crystal  system  functional  remark  Ta 4f7/2 binding energy (referenced to the Fermi level, calibrated to one measured line) [eV]  Ta 4f7/2 binding energy shift relative to the substrate peak [eV]
adsorbate-free Ta(110)  surface Ta atom (bonded to 10 Ta, and to Br of the adsorbate; level with the adsorbate-free surface's top heavy atom; one of 3 alike) beside reacted HBr (split into Br (on Ta) and H (on Ta)), surface coverage 0.81 nm⁻²  PBEsol ΔSCF on r2SCAN+rVV10 geometries  other products may be lower  22.02  0.45